{"formula": "Sc2TaNbO8(001)", "sg": "Immm, no. 71", "case": "3.4-Å-thick slab", "xc": "revPBE", "calculated energy gap [eV]": 2.07}